Calculated properties

At the ωB97M-V/SMD//B3LYP-D4 with no outer waters level, the aqueous [Ge(OH)5]⁻ ion (trigonal bipyramidal, singlet) shows a highest occupied molecular orbital (HOMO) energy of -10.426 eV, an orbital energy of the possibly diffuse LUMO of 0.683 eV, a continuum solvation energy of -310.9 kJ/mol and a dipole moment in the center-of-mass frame of 5.75 D.
According to r²SCAN, an O atom (bonded to 2 In and 1 Zn at 1.90 to 2.15 Å) in amorphous In-Ga-Zn oxide (In:Ga:Zn = 1:1:2) (defect-free, quenched sample 3) (remark: such values missed their lab check; a learned potential made the glass) has a ¹⁷O NMR quadrupolar coupling parameter C_Q of 4.74 MHz and a η (EFG) of 0.21.
At the r²SCAN level, a Ga atom (bonded to 5 O; 2.67 Å from the defect) at interstitial H (charge -1; as H on metal; nearest metals Zn at 1.7 Å, Zn at 1.9 Å, Zn at 2.1 Å, Ga at 2.7 Å and Zn at 2.7 Å) in underdense amorphous InGaZnO4 of density 5.53 g/cm³ (remark: not checked against measurements; a learned potential made the glass; usually not the lowest form at this charge; without the cell's charged background, about 0.2 eV higher per unit of positive charge; with the core hole its sign may differ) shows an initial-state Ga 1s core-level binding energy shift relative to the Ga average in the defect-free film of -0.22 eV and an initial-state Ga 1s core-level shift (CLS) from the same atom's binding energy in the pristine structure of -0.15 eV.
At the r²SCAN level, an O atom (bonded to 2 In and 2 Ga; 3.24 Å from the defect) at an O vacancy (charge +2; the missing O was bonded to 2 In, 1 Ga and 1 Zn; nearest metals Zn at 1.9 Å, Ga at 2.0 Å, In at 2.4 Å, In at 2.6 Å and Ga at 3.3 Å) in amorphous In-Ga-Zn-O (In:Ga:Zn = 2:1:2) (remark: not checked against measurements; a learned potential made the glass; without the cell's charged background, about 0.2 eV higher per unit of positive charge; with the core hole its sign may differ) shows an initial-state O 1s core-level binding energy shift relative to the O average in the defect-free film of 0.12 eV and an initial-state O 1s core-level shift (CLS) from the same atom's binding energy in the pristine structure of 0.61 eV.
According to rev-vdW-DF2, the reaction C2H2* → 2 CH* on Ni-terminated δ-Ni2Si(100) (axes b < a < c) (remark: the saddle has no imaginary mode on a rigid slab; the surface itself rearranges; the barrier may be too low, as DFT didn't follow the whole path) has a breaking C–C bond length in the transition state of 2.17 angstrom, a net Bader charge of the adsorbate at the transition state of -1.70 e and a zero-point energy correction to the forward activation energy of -0.08 eV.
At the HSE06 ΔSCF on r2SCAN+rVV10 geometries level, a C atom (bonded to 3 H and N; C-N 1.45 Å) of intact adsorbed ZrCp(NMe2)3 on bare α-Al2O3(0001) (coverage 0.73 per nm²) (remark: its lab check passed, but had no case like this; partly dissociated, with a bond stretched by over 18%; at best metastable, as a reacted form is lower) shows a C 1s binding energy (referenced to the vacuum level of the adsorbate-free surface, calibrated to one measured line) of 291.03 eV.
At the LAK on r2SCAN geometries level, an O atom (bonded to 4 Zn; 3.52 Å from the defect) at an O vacancy (charge +2; the missing O was bonded to 4 Zn; nearest metals Zn at 2.0 Å, Zn at 2.4 Å, Zn at 2.4 Å, Zn at 2.5 Å and Zn at 3.2 Å) in amorphous In-Zn-O with In:Zn = 1:5 (remark: such values missed their lab check; a learned potential made the glass; includes a lasting rearrangement of the glass) shows a ¹⁷O NMR quadrupolar coupling parameter C_Q of -2.40 MHz.
According to HSE06-D3(BJ)//r2SCAN+rVV10 with a CCSD(T) cluster correction, the etch step (*N)2(*NH)SiF + HF(g) → (*N)2SiF2···*NH2 (HF adding across the Si-N back bond (to *NH), with a neighbouring group of the surface as the proton's relay) on OH/NH-terminated β-Si3N4(0001) (6.0 OH/nm², 6.0 NH/nm²) (1.50 nm² cell) (remark: r2SCAN+rVV10 missed its lab check on barriers; the surface is metastable, as it has a lower form) has an activation energy Ea with respect to the adsorbed reactant state of 1.44 eV, a transition state energy ETS referenced to the free reactants of 0.94 eV and an Ea (reverse) of 0.55 eV.
According to PBEsol + Boltzmann transport, fcc Ir(322) with a flat, clean surface (primitive surface cell) (remark: the same calculation in r2SCAN missed its lab check) has a 1 − p, with p the Fuchs specularity parameter (0 for specular reflection) of 0.749, a surface-scattering contribution to the resistivity–thickness product per surface, thick-film limit, averaged over current directions of 4.69 μΩ cm nm, a thickness-normalised excess resistivity Δρ·d for one surface of a thick film, current in the [01-1] direction of 3.76 μΩ cm nm, a thickness-normalised excess resistivity Δρ·d for one surface of a thick film, current in the [4-3-3] direction of 5.62 μΩ cm nm, a drift-momentum loss fraction 1 − p on electron scattering, as calculated before relaxation (specular = 0) of 0.739 and a Δρ·d per surface, thick-film limit, p = 0 of 6.26 μΩ cm nm.
According to rev-vdW-DF2, dissociation of adsorbed Ru(CF3C(O)CC(CF3)O) into Ru* and CF3C(O)CC(CF3)O* on Ru(0001) (remark: this method puts whole depositions too far uphill) has an energy of reaction with all species adsorbed separately of 0.10 eV.
At the r2SCAN-D4//ωB97X-D3(BJ) level, the gas-phase dissociative ionization e⁻ + BHF2 → BF2 + H⁺ + 2 e⁻ (remark: not checked against measurements) shows a minimum energy thermochemically required for the reaction at 0 K of 18.00 eV.
According to r2SCAN on r2SCAN+rVV10 geometries, a C atom (in CH3; bonded to 3 H, and to 3 Co of the surface) of reacted AlMe2Cl (split into CH3Al (on Co), CH3 (on Co) and Cl (on Co)) on adsorbate-free Co(0001) (coverage 1.19 per nm²) (remark: other products may be lower) has a Bader charge on C in the ground state of -0.45 e, a Q_Bader of C (final state, incl. core-hole charge) of -1.24 e and an extra electrons in the adsorbate's Bader volumes with the core hole relative to the ground state (overestimate of charge transfer) of 0.66.
At the r2SCAN ΔSCF level, a Ti atom (bonded to 2 O at 1.88 to 2.03 Å and 5 N at 2.11 to 2.56 Å; bonded to the added O; 0.4 Å outside the electrode's outer plane) at interstitial O (1.7 Å into the monoclinic HfO2(010) from the electrode's outer plane) in a stack of monoclinic HfO2(010) between TiN(001) electrodes with 3.7 more O per nm² (remark: atoms' shifts narrowly missed their lab check; one small model of the interface; includes a wider rearrangement of the stack) shows a ΔEB(Ti 2p) relative to the same atom in the defect-free system of 0.35 eV.
At the transition-state theory on r2SCAN+rVV10 level, the reaction BuPO3H2 → O2P(OH)Bu* + H* (by O-H scission; BuPO3H2 = butylphosphonic acid) on Cu2O(100) with 5.6 bridging OH per nm² (a model of copper's native oxide) (1.43 nm² cell, gas at 10 Pa) (remark: this method missed its lab check on sticking probabilities; a lower path may exist; the product can fall back, so it assumes a further step that takes 1 s; with estimated vibrations) shows a base-10 logarithm of the per-site net rate in s⁻¹ at 150 °C, assuming no competing reactions of 1.3, a base-10 logarithm of the per-site net rate in s⁻¹ at 250 °C, assuming no competing reactions of 0.0, a base-10 logarithm of the per-site net rate in s⁻¹ at 350 °C, assuming no competing reactions of -2.7 and a base-10 logarithm of the per-site net rate in s⁻¹ at 450 °C, assuming no competing reactions of -4.6.
At the rev-vdW-DF2 level, the reaction SiHI2* → SiHI* + I* on Si-terminated NbSi2(10-12) (remark: not checked against measurements) shows an energy of reaction with all species adsorbed separately of -0.83 eV.
At the transition-state theory on rev-vdW-DF2//r2SCAN+rVV10 level, the reaction GeH4(g) → GeH3* + H* (dissociative adsorption) at the two atoms of one dimer (bare Si and bare Si) on uncovered Si0.5Ge0.5(001) growth surface with 2×1 surface symmetry (2.46 nm² cell) (remark: r2SCAN+rVV10 missed its lab check on barriers; one random arrangement of the alloy) shows a log₁₀ of the first-order rate constant for reaction from the adsorbed state, in s⁻¹, at 800 °C of 10.4.
According to rev-vdW-DF2, MoF6(ads) → MoF5(ads) + F(ads) on tetragonal MoSi2(112) (Si termination, F precoverage 9.7 nm⁻²) (1.24 nm² cell) (remark: the barrier may be too high, as the path starts above the reactants' lowest state; the surface itself rearranges; the layer rearranges into a higher form than its reference, and a lower one may exist; may include a further rebuilding of the surface) has a length of the breaking Mo-F bond in the transition state of 2.74 angstrom, a magnitude of the TS imaginary frequency with the slab atoms held fixed of 31 cm-1, a net Bader charge of the adsorbate at the transition state of -1.40 e and a zero-point energy correction to the forward activation energy of -0.02 eV.
According to ωB97X-D3(BJ), the gas-phase NbF5 + Si2H6 ligand-exchange product complex before dissociation into NbHF4 and SiH3SiH2F (singlet) has a d(Si–F) for the bond formed by the reaction of 1.66 angstrom and a silicon-fluorine bond order from Mayer analysis for the bond that the reaction forms of 0.84.
According to HSE06-D3(BJ) on r2SCAN+rVV10 geometries, one Ne atom on free-standing monolayer h-BN with a ten-atom hole (two fused rings) whose 8 rim atoms each carry one H (the relaxed defect's two sides differ, and one is called the upper, at the transition state for passing through) has a computed zone-center energy gap in a periodic sheet of 94 atoms of 5.63 eV.
According to ωB97X-D3(BJ), an intermediate of the gas-phase reaction Hf(CH3O)3Cp + HOSiH2OSiH2OH → Hf(OSiH2OSiH2OH)(CH3O)2Cp + CH3OH (singlet, whose only reacting bonds are the old Hf-O and the old H-O and the new Hf-O and the new H-O, off the path; path: direct proton transfer from the second OH; second reactant: a molecular model of a pair of neighbouring silanols; surface modeled: silica) has a d(Hf–O) for the bond formed by the reaction of 2.42 angstrom, a hafnium-oxygen bond order from Mayer analysis for the bond that the reaction forms of 0.38, a bond distance d_H–O of the shorter bond created by the reaction of 0.97 angstrom, a Mayer bond order of the shorter H-O bond formed in the reaction of 0.93, a H–O bond length (longer bond formed by the reaction) of 3.57 angstrom and a Mayer bond order (MBO) of the longer H–O bond made in the reaction of 0.00.
At the r²SCAN level, the Σ17(410)[001] STGB in diamond-cubic Si shows a closest Si-Si contact distance of 2.30 angstrom.
According to scalar-relativistic PBE0, a single gas-phase pair of neutral Te and Re atoms (lowest electronic state found, relative to the separate atoms) (remark: not checked against measurements) has an interaction energy at a separation of 0.4 Å of 8431.3 eV, an interaction energy at a separation of 0.45 Å of 5839.5 eV, an interaction energy at a separation of 0.5 Å of 4179.9 eV, an interaction energy at a separation of 0.6 Å of 2298.9 eV, an interaction energy at a separation of 0.7 Å of 1318.9 eV and an interaction energy at a separation of 0.8 Å of 780.4 eV.
At the r2SCAN+rVV10//rev-vdW-DF2 level, the reaction Ir(CH2CHCH2)3(g) + Al(C2H5)3(g) → IrAl(s) + 15/2 C2H4(g) (remark: this method missed its lab check, putting depositions too far uphill) shows an electronic energy change of the reaction, ΔE of 0.88 eV, a free energy change of the reaction at 200 °C, 1 bar of each gas of -3.41 eV, a free energy change of the reaction at 300 °C, 1 bar of each gas of -4.22 eV and a free energy change of the reaction at 400 °C, 1 bar of each gas of -5.02 eV.
At the RPBE//rev-vdW-DF2 level, the reaction CCHCHCCHC* → CHCCHCHC* + C* on Rh(111) precovered with 6.0 O per nm² (1.01 nm² cell) (remark: the layer rearranges into a higher form than its reference, and a lower one may exist) shows an activation barrier relative to the adsorbed reactant of 1.54 eV, an Ea,rev (from separately adsorbed products) of 0.94 eV and a TS energy shift, covered minus clean surface, gas-referenced of 1.42 eV.